formula; case; theory; remark; result
amorphous InGaZnO4 of low density (5.24 g/cm³); "O atom (bonded to 1 In, 1 Ga and 1 Zn; 3.76 Å from the defect) at interstitial H (charge +1; as a hydroxyl; nearest metals Ga at 2.4 Å, Ga at 2.6 Å, In at 2.8 Å, In at 3.1 Å and Zn at 3.3 Å)"; r2SCAN meta-GGA; "not checked against measurements; a learned potential made the glass; includes a lasting rearrangement of the glass; without the cell's charged background, about 0.2 eV higher per unit of positive charge; with the core hole its sign may differ"; "O 1s BE shift (initial state only) vs. mean O BE of the defect-free film 0.07 eV; O 1s binding energy shift without final-state effects, relative to the same atom in the absence of the defect 0.24 eV"
non-crystalline In-Ga oxide of metal composition In:Ga = 1:2; "O atom (bonded to 2 In and 1 Ga; 3.75 Å from the defect) at interstitial H (charge -1; as H on metal; nearest metals In at 1.8 Å, In at 1.9 Å, Ga at 2.6 Å, Ga at 3.0 Å and Ga at 3.1 Å)"; r2SCAN meta-GGA; "not checked against measurements; a learned potential made the glass; usually not the lowest form at this charge; includes a lasting rearrangement of the glass; without the cell's charged background, about 0.2 eV higher per unit of positive charge; with the core hole its sign may differ"; "O 1s BE shift (initial state only) vs. mean O BE of the defect-free film 0.00 eV; O 1s binding energy shift without final-state effects, relative to the same atom in the absence of the defect 0.10 eV"
non-crystalline Ga-Zn oxide of metal composition Ga:Zn = 1:2; "O atom (bonded to 1 Ga and 2 Zn; 3.10 Å from the defect) at an O vacancy holding two H (charge 0; as two H on metals; the missing O was bonded to 1 Ga and 3 Zn; nearest metals Ga at 1.7 Å, Zn at 2.2 Å, Zn at 2.4 Å, Zn at 2.5 Å and Zn at 3.3 Å)"; r2SCAN meta-GGA; "not checked against measurements; a learned potential made the glass; includes a lasting rearrangement of the glass; with the core hole its sign may differ"; "O 1s BE shift (initial state only) vs. mean O BE of the defect-free film -0.49 eV; O 1s binding energy shift without final-state effects, relative to the same atom in the absence of the defect 0.12 eV"
amorphous In-Zn oxide (In:Zn = 2:1); O atom (neighbours Zn at 1.96 Å (which has 5 O), In at 2.12 Å (6 O), In at 2.17 Å (6 O), In at 2.42 Å (6 O)), defect-free, quenched sample 8; r2SCAN meta-GGA; "not checked against measurements; a learned potential made the glass"; O 1s BE shift (initial state only) vs. mean O BE of the defect-free film -0.40 eV
amorphous Ga-Zn oxide (Ga:Zn = 5:1); "O atom (bonded to 2 Ga and 1 Zn; 2.59 Å from the defect) at interstitial H (charge -1; as H on metal; nearest metals Ga at 1.6 Å, Ga at 2.3 Å, Ga at 2.8 Å, Ga at 2.9 Å and Zn at 3.0 Å)"; r2SCAN meta-GGA; "not checked against measurements; a learned potential made the glass; usually not the lowest form at this charge; without the cell's charged background, about 0.2 eV higher per unit of positive charge; with the core hole its sign may differ"; "O 1s BE shift (initial state only) vs. mean O BE of the defect-free film -0.26 eV; O 1s binding energy shift without final-state effects, relative to the same atom in the absence of the defect -0.52 eV"
amorphous 4:1:1 indium-gallium-zinc oxide; "O atom (bonded to 4 In; 3.38 Å from the defect) at interstitial H (charge +1; as a hydroxyl; nearest metals In at 2.4 Å, In at 2.6 Å, In at 2.7 Å, Ga at 2.8 Å and Ga at 2.8 Å)"; r2SCAN meta-GGA; "not checked against measurements; a learned potential made the glass; includes a lasting rearrangement of the glass; without the cell's charged background, about 0.2 eV higher per unit of positive charge; with the core hole its sign may differ"; "O 1s BE shift (initial state only) vs. mean O BE of the defect-free film 0.02 eV; O 1s binding energy shift without final-state effects, relative to the same atom in the absence of the defect 0.28 eV"
amorphous 2:1:3 indium-gallium-zinc oxide; "O atom (bonded to 1 In, 1 Ga and 1 Zn; 3.71 Å from the defect) at an O vacancy (charge 0; the missing O was bonded to 1 Ga and 2 Zn; nearest metals Ga at 1.4 Å, Zn at 1.5 Å, Zn at 2.1 Å, Zn at 3.1 Å and In at 3.5 Å)"; r2SCAN meta-GGA; "not checked against measurements; a learned potential made the glass; with the core hole its sign may differ"; "O 1s BE shift (initial state only) vs. mean O BE of the defect-free film 0.09 eV; O 1s binding energy shift without final-state effects, relative to the same atom in the absence of the defect 0.08 eV"
amorphous 2:1:2 indium-gallium-zinc oxide; "O atom (bonded to 2 In and 1 Zn; 2.52 Å from the defect) at an O vacancy holding one H (charge -1; as H on metal; the missing O was bonded to 3 In and 1 Ga; nearest metals Ga at 1.8 Å, In at 2.2 Å, In at 2.4 Å, In at 2.5 Å and Ga at 3.4 Å)"; r2SCAN meta-GGA; "not checked against measurements; a learned potential made the glass; it may ionize in a larger cell; metals trap two of the electrons, and in HSE06 such forms are almost never as stable as charge +1; without the cell's charged background, about 0.2 eV higher per unit of positive charge; with the core hole its sign may differ"; "O 1s BE shift (initial state only) vs. mean O BE of the defect-free film -0.94 eV; O 1s binding energy shift without final-state effects, relative to the same atom in the absence of the defect -0.30 eV"
amorphous In2O3; "O atom (bonded to 4 In; to 3 In without the defect; 3.97 Å from the defect) at interstitial H (charge -1; as a hydroxyl; nearest metals In at 2.4 Å, In at 2.5 Å, In at 2.7 Å, In at 2.9 Å and In at 2.9 Å)"; r2SCAN meta-GGA; "not checked against measurements; a learned potential made the glass; it may ionize in a larger cell; metals trap two of the electrons, and in HSE06 such forms are almost never as stable as charge +1; includes a lasting rearrangement of the glass; without the cell's charged background, about 0.2 eV higher per unit of positive charge; with the core hole its sign may differ"; "O 1s BE shift (initial state only) vs. mean O BE of the defect-free film 0.29 eV; O 1s binding energy shift without final-state effects, relative to the same atom in the absence of the defect 0.14 eV"
amorphous 1:4:1 indium-gallium-zinc oxide; "O atom (bonded to 2 In and 2 Ga; 2.92 Å from the defect) at interstitial H (charge -1; as H on metal; nearest metals In at 1.9 Å, Ga at 1.9 Å, Zn at 2.6 Å, Ga at 2.8 Å and Zn at 3.1 Å)"; r2SCAN meta-GGA; "not checked against measurements; a learned potential made the glass; usually not the lowest form at this charge; includes a lasting rearrangement of the glass; without the cell's charged background, about 0.2 eV higher per unit of positive charge; with the core hole its sign may differ"; "O 1s BE shift (initial state only) vs. mean O BE of the defect-free film 0.32 eV; O 1s binding energy shift without final-state effects, relative to the same atom in the absence of the defect -0.07 eV"
non-crystalline Ga-Zn oxide of metal composition Ga:Zn = 1:1; "O atom (bonded to 2 Ga and 1 Zn; 3.19 Å from the defect) at interstitial H (charge +1; as a hydroxyl; nearest metals Zn at 2.4 Å, Ga at 2.4 Å, Zn at 2.4 Å, Ga at 2.6 Å and Zn at 3.0 Å)"; r2SCAN meta-GGA; "not checked against measurements; a learned potential made the glass; without the cell's charged background, about 0.2 eV higher per unit of positive charge; with the core hole its sign may differ"; "O 1s BE shift (initial state only) vs. mean O BE of the defect-free film -0.02 eV; O 1s binding energy shift without final-state effects, relative to the same atom in the absence of the defect 0.02 eV"
amorphous 5:1:6 indium-gallium-zinc oxide; "O atom (bonded to 2 In and 1 Zn; 2.77 Å from the defect) at interstitial H (charge -1; as H on metal; nearest metals Zn at 1.6 Å, In at 2.0 Å, In at 3.3 Å, In at 3.3 Å and Zn at 3.4 Å)"; r2SCAN meta-GGA; "not checked against measurements; a learned potential made the glass; usually not the lowest form at this charge; without the cell's charged background, about 0.2 eV higher per unit of positive charge; with the core hole its sign may differ"; "O 1s BE shift (initial state only) vs. mean O BE of the defect-free film -0.45 eV; O 1s binding energy shift without final-state effects, relative to the same atom in the absence of the defect -0.04 eV"
amorphous In-Zn oxide (In:Zn = 1:5); "O atom (bonded to 1 In and 3 Zn; to 2 In and 2 Zn without the defect; 2.61 Å from the defect) at interstitial H (charge -1; as H on metal; nearest metals In at 1.8 Å, Zn at 2.7 Å, In at 2.8 Å, Zn at 2.9 Å and Zn at 2.9 Å)"; r2SCAN meta-GGA; "not checked against measurements; a learned potential made the glass; usually not the lowest form at this charge; includes a lasting rearrangement of the glass; without the cell's charged background, about 0.2 eV higher per unit of positive charge; with the core hole its sign may differ"; "O 1s BE shift (initial state only) vs. mean O BE of the defect-free film 0.07 eV; O 1s binding energy shift without final-state effects, relative to the same atom in the absence of the defect -0.01 eV"
amorphous In-Ga-Zn oxide (In:Ga:Zn = 3:2:1); "O atom (bonded to 1 In, 1 Ga and 2 Zn; 3.33 Å from the defect) at an O vacancy with one H 6.8 Å away (charge +1; as H on metal; the missing O was bonded to 2 In, 1 Ga and 1 Zn; the metals nearest to the vacant site are Zn at 1.9 Å, In at 1.9 Å, Ga at 2.3 Å, In at 2.5 Å and In at 3.4 Å)"; r2SCAN meta-GGA; "not checked against measurements; a learned potential made the glass; includes a lasting rearrangement of the glass; without the cell's charged background, about 0.2 eV higher per unit of positive charge; with the core hole its sign may differ"; "O 1s BE shift (initial state only) vs. mean O BE of the defect-free film -0.34 eV; O 1s binding energy shift without final-state effects, relative to the same atom in the absence of the defect -0.32 eV"
amorphous 3:1:1 indium-gallium-zinc oxide; "O atom (bonded to 1 In, 1 Ga and 1 Zn; 3.49 Å from the defect) at an O vacancy with one H 3.6 Å away (charge -1; as H on metal; the missing O was bonded to 3 In; the metals nearest to the vacant site are Ga at 1.7 Å, In at 1.7 Å, In at 2.3 Å, In at 3.1 Å and In at 3.1 Å)"; r2SCAN meta-GGA; "not checked against measurements; a learned potential made the glass; it may ionize in a larger cell; metals trap two of the electrons, and in HSE06 such forms are almost never as stable as charge +1; without the cell's charged background, about 0.2 eV higher per unit of positive charge; with the core hole its sign may differ"; "O 1s BE shift (initial state only) vs. mean O BE of the defect-free film -0.07 eV; O 1s binding energy shift without final-state effects, relative to the same atom in the absence of the defect -0.06 eV"
amorphous 1:3:6 indium-gallium-zinc oxide; "O atom (bonded to 2 Ga and 1 Zn; 2.90 Å from the defect) at an O vacancy holding one H (charge -1; as H on metal; the missing O was bonded to 2 Ga and 2 Zn; nearest metals Zn at 1.8 Å, Zn at 2.2 Å, Ga at 2.7 Å, Ga at 3.1 Å and Ga at 3.4 Å)"; r2SCAN meta-GGA; "not checked against measurements; a learned potential made the glass; it may ionize in a larger cell; metals trap two of the electrons, and in HSE06 such forms are almost never as stable as charge +1; without the cell's charged background, about 0.2 eV higher per unit of positive charge; with the core hole its sign may differ"; "O 1s BE shift (initial state only) vs. mean O BE of the defect-free film 0.32 eV; O 1s binding energy shift without final-state effects, relative to the same atom in the absence of the defect -0.28 eV"
amorphous 1:1:4 indium-gallium-zinc oxide; "O atom (bonded to 4 Zn; 2.66 Å from the defect) at interstitial H (charge -1; as H on metal; nearest metals In at 1.8 Å, In at 2.1 Å, Zn at 2.2 Å, Zn at 2.4 Å and Zn at 3.2 Å)"; r2SCAN meta-GGA; "not checked against measurements; a learned potential made the glass; usually not the lowest form at this charge; without the cell's charged background, about 0.2 eV higher per unit of positive charge; with the core hole its sign may differ"; "O 1s BE shift (initial state only) vs. mean O BE of the defect-free film 0.07 eV; O 1s binding energy shift without final-state effects, relative to the same atom in the absence of the defect -0.12 eV"
amorphous In-Ga-Zn oxide (In:Ga:Zn = 2:1:1); "O atom (bonded to 2 In, 1 Ga and 1 Zn; 2.78 Å from the defect) at an O vacancy holding one H (charge -1; as H on metal; the missing O was bonded to 1 Ga and 2 Zn; nearest metals Zn at 1.6 Å, Ga at 1.6 Å, Zn at 2.6 Å, Zn at 2.7 Å and Zn at 3.4 Å)"; r2SCAN meta-GGA; "not checked against measurements; a learned potential made the glass; it may ionize in a larger cell; metals trap two of the electrons, and in HSE06 such forms are almost never as stable as charge +1; without the cell's charged background, about 0.2 eV higher per unit of positive charge; with the core hole its sign may differ"; "O 1s BE shift (initial state only) vs. mean O BE of the defect-free film -0.42 eV; O 1s binding energy shift without final-state effects, relative to the same atom in the absence of the defect -0.22 eV"
amorphous In-Ga-Zn oxide (In:Ga:Zn = 1:1:2); "O atom (bonded to 1 In and 2 Zn; 2.90 Å from the defect) at an O vacancy (charge 0; the missing O was bonded to 2 Ga and 1 Zn; nearest metals Ga at 1.5 Å, Ga at 1.7 Å, Zn at 2.0 Å, Zn at 3.5 Å and Ga at 3.6 Å)"; r2SCAN meta-GGA; "not checked against measurements; a learned potential made the glass; with the core hole its sign may differ"; "O 1s BE shift (initial state only) vs. mean O BE of the defect-free film -0.54 eV; O 1s binding energy shift without final-state effects, relative to the same atom in the absence of the defect 0.11 eV"
non-crystalline In-Zn oxide of metal composition In:Zn = 1:2; "O atom (bonded to 4 Zn; 3.46 Å from the defect) at an O vacancy (charge 0; the missing O was bonded to 2 In and 2 Zn; nearest metals In at 1.7 Å, Zn at 2.1 Å, Zn at 2.4 Å, In at 2.6 Å and Zn at 3.2 Å)"; r2SCAN meta-GGA; "not checked against measurements; a learned potential made the glass; it may ionize in a larger cell; with the core hole its sign may differ"; "O 1s BE shift (initial state only) vs. mean O BE of the defect-free film -0.15 eV; O 1s binding energy shift without final-state effects, relative to the same atom in the absence of the defect 0.03 eV"
amorphous In-Ga-Zn oxide (In:Ga:Zn = 5:1:3); "O atom (bonded to 2 In and 2 Zn; 3.21 Å from the defect) at interstitial H (charge -1; as a hydroxyl; nearest metals Zn at 2.3 Å, Zn at 2.4 Å, In at 2.5 Å, Zn at 2.7 Å and Ga at 2.8 Å)"; r2SCAN meta-GGA; "not checked against measurements; a learned potential made the glass; the structure isn't a minimum in HSE06; it may ionize in a larger cell; metals trap two of the electrons, and in HSE06 such forms are almost never as stable as charge +1; includes a lasting rearrangement of the glass; without the cell's charged background, about 0.2 eV higher per unit of positive charge; with the core hole its sign may differ"; "O 1s BE shift (initial state only) vs. mean O BE of the defect-free film 0.15 eV; O 1s binding energy shift without final-state effects, relative to the same atom in the absence of the defect -0.27 eV"
amorphous In-Ga oxide (In:Ga = 1:5); O vacancy holding two H (charge +2); r2SCAN meta-GGA; "not checked against measurements; a learned potential made the glass; without the cell's charged background, about 0.2 eV higher per unit of positive charge; with the core hole its sign may differ; some sites include a lasting rearrangement of the glass"; "site-averaged initial-state chemical shift of the O 1s binding energy (mean for O up to 4 Å from the defect, OH groups excluded, relative to their own defect-free values, 9 defect sites) 0.19 eV; defect-induced change in the average initial-state 1s binding energy of the same non-hydroxyl oxygen atoms within 4 Å of the defect (minimum across 9 sites) 0.06 eV; initial-state O 1s BE shift (avg. over non-OH O within 4 Å of the defect vs. same atoms without it, max. of 9 sites) 0.30 eV"
amorphous In-Ga-Zn oxide (In:Ga:Zn = 2:3:1); "O atom (bonded to 3 In and 1 Ga; to 2 In and 1 Ga without the defect; 2.76 Å from the defect) at interstitial H (charge -1; as a hydroxyl; nearest metals Ga at 2.5 Å, In at 2.7 Å, In at 2.8 Å, In at 3.0 Å and Ga at 3.0 Å)"; r2SCAN meta-GGA; "not checked against measurements; a learned potential made the glass; it may ionize in a larger cell; metals trap two of the electrons, and in HSE06 such forms are almost never as stable as charge +1; without the cell's charged background, about 0.2 eV higher per unit of positive charge; with the core hole its sign may differ"; "O 1s BE shift (initial state only) vs. mean O BE of the defect-free film 0.25 eV; O 1s binding energy shift without final-state effects, relative to the same atom in the absence of the defect 0.36 eV"
amorphous In-Zn oxide (In:Zn = 1:3); "O atom (bonded to 4 Zn; 3.29 Å from the defect) at an O vacancy holding one H (charge +1; as H on metal; the missing O was bonded to 4 Zn; nearest metals Zn at 1.9 Å, Zn at 2.0 Å, Zn at 2.0 Å, Zn at 3.0 Å and Zn at 3.5 Å)"; r2SCAN meta-GGA; "not checked against measurements; a learned potential made the glass; without the cell's charged background, about 0.2 eV higher per unit of positive charge; with the core hole its sign may differ"; "O 1s BE shift (initial state only) vs. mean O BE of the defect-free film -0.36 eV; O 1s binding energy shift without final-state effects, relative to the same atom in the absence of the defect 0.00 eV"